1. monoclinic CaSbO₂Cl(100) surface (space group #11): r2SCAN+rVV10 ionization potential 6.73 eV
2. tetragonal BaS₃(101) surface (space group #113): r2SCAN+rVV10 ionization potential 4.59 eV
3. orthorhombic Na₃PO₄(110) surface (space group #31): r2SCAN+rVV10 ionization potential 4.72 eV
4. monoclinic Mg₂Si₂Sb₃P(301̄) surface (space group #5): r2SCAN ionization potential 5.06 eV
5. rhombohedral Li₂BiCo₃O₈(0001) surface (space group #166), no spin: r2SCAN+U ionization potential 4.53 eV
6. BaZnSbF (space group P4/nmm), (102) surface: r2SCAN ionization potential 3.34 eV
7. In2SnSe (space group I-42d), (110) surface: r2SCAN+rVV10 ionization potential 4.73 eV
8. triclinic PtTeCl₂(001) surface (space group #2): r2SCAN+rVV10 ionization potential 7.09 eV
9. monoclinic BiScS₃(001) surface (space group #11): r2SCAN+D4 ionization potential 6.25 eV
10. HgZnTeS (space group R3m), (11-20) surface: r2SCAN+rVV10 ionization potential 5.57 eV
11. MgNi4O8 (space group R-3m), (01-12) surface: r2SCAN+U ionization potential 6.84 eV
12. AlN(101̄0) surface: r2SCAN ionization potential 5.79 eV; vs measured: AlN (P63mc): ionisation energy 9.5 eV (air-exposed epitaxial film, unchanged after sputter and anneal, synchrotron ARUPS)
13. orthorhombic MgHg₂O₃(100) surface (space group #36): r2SCAN ionization potential 5.70 eV
14. chalcopyrite LiInTe₂(110) surface (space group #122): r2SCAN+rVV10 ionization potential 5.84 eV
15. orthorhombic RbZnScTe₃(010) surface (space group #63): r2SCAN+rVV10 ionization potential 2.79 eV
16. orthorhombic KAsO₃(001) surface (space group #19): r2SCAN ionization potential 6.79 eV
17. monoclinic NaSrBP₂O₈(010) surface (space group #9): r2SCAN ionization potential 6.61 eV
18. orthorhombic Ca₇SnN₆(001) surface (space group #72): r2SCAN ionization potential 2.94 eV
19. orthorhombic Ba₄GaTaO₈(010) surface (space group #65): r2SCAN ionization potential 3.23 eV
20. zircon (ZrSiO₄), (100) face: r2SCAN+rVV10 ionization potential 7.75 eV
21. orthorhombic YF₃(101) surface (space group #62): r2SCAN ionization potential 9.18 eV
22. K3SbSe4 (space group R3c), (11-20) surface: r2SCAN ionization potential 4.24 eV
23. tetragonal Rb₂AlF₅(100) surface (space group #123): r2SCAN ionization potential 5.92 eV
24. monoclinic LiVP₂O₇(100) surface (space group #4): r2SCAN+rVV10 ionization potential 5.94 eV